Computed values

compound; symmetry; system; functional; average outward relaxation of the first-neighbor shell around the defect [Å]; displacement d_max of the most displaced host atom [Å]
NbWMo2S8; Pmm2, orthorhombic; Vac(S) (q = 0) (site 4 of 4), 24 atoms per supercell; PBE+D3(BJ); -0.052; 0.092
Ga2AlP3; P3m1, trigonal; Vac(Al) (q = 0), 24 atoms per supercell; DFT-PBE; -0.022; 0.059